First-principles data

Crystal, Space group, Case, Functional, Remark, Ionization energy [eV], measured
Al2GaP2Sb(100) slab, "I-4m2, tetragonal", film thickness 8.0 Å, r²SCAN, -, 5.06, -
CdI2-type CaI2, "P-3m1, trigonal", "two-dimensional structure, layer number N = 1", r2SCAN+D3(BJ)-ATM, -, 7.03, -
NbCuK2Se4(100) slab, "Fddd, orthorhombic", film thickness 5.7 Å, HISS, -, 4.55, -
Tl2O2ClBr, "Pmm2, orthorhombic", "two-dimensional structure, 2 ML", rVV10, doubtful, 7.66, -
Sc2Se3(010) slab, "Fddd, orthorhombic", film thickness 5.4 Å, HISS, -, 6.38, -
RhKCs2F6(110) slab, "Fm-3m, cubic", film thickness 12.7 Å, vdW-DF3-opt2, -, 4.52, -
PtSn4S10, "C2/m, monoclinic", "two-dimensional structure, layer number N = 1", HSE06+D3(BJ), -, 7.10, -
BiSbSe2Te, "P21/m, monoclinic", "two-dimensional structure, 2 ML", HISS+SOC, -, 5.91, -
SnO(010) slab, "P212121, orthorhombic", film thickness 10.9 Å, HSE06, -, 5.25, "SnO (P4/nmm): ionisation energy = 4.65 eV (film, p-type, measured in air, photoelectron spectroscopy in air)"
GaNbO4, P2/c, "(001) surface, 4.9 Å film", r2SCAN+D3(BJ)-ATM, -, 7.33, -
IrSbAs, P21/c, "(100) surface, 11.6 Å film", HSEsol, -, 5.04, -
RhKSe2(11-20) slab, "P-3m1, trigonal", film thickness 9.6 Å, HSE06, -, 4.07, -
RhNbSb(110) slab, "F-43m, cubic", film thickness 8.7 Å, r²SCAN, -, 4.57, -
Bi2S2Se, -, two-dimensional structure, LDA, -, 6.47, -
InHgCsCl6(11-20) slab, "P312, trigonal", film thickness 13.5 Å, PBEsol, -, 7.28, -
HfGa2CdO6(10-10) slab, "P-3m1, trigonal", film thickness 11.9 Å, GAM, -, 5.58, -
Y2Se3, Fddd, "(001) surface, 12.1 Å film", LDA, -, 5.43, -
NiK2O2(110) slab, "I4/mmm, tetragonal", film thickness 8.3 Å, HSE06, -, 5.15, -
NiSrF4, -, "(010) slab, around 7 Å in thickness, indices relative to the ordered structure's axes, outermost F exchanged for Br", HSE12s, -, 8.13, -
Co2TeO3Cl2, -, "N substituting for O (site 2 of 2) in a sheet, 1 in 12", PBEsol, doubtful, 5.97, -
SnHf2S5Se, -, "Se_S^{0} (site 2 of 5) in a sheet, 27-atom host supercell", r²SCAN, doubtful, 6.59, -
CdPb2S3(100) slab, "Immm, orthorhombic", film thickness 4.0 Å, PBEsol, -, 4.89, -
AlIn2P3(010) slab, "Cm, monoclinic", film thickness 12.2 Å, r²SCAN, -, 5.61, -
ScKSe2(11-20) slab, "R-3m, rhombohedral", film thickness 7.9 Å, LDA, -, 4.83, -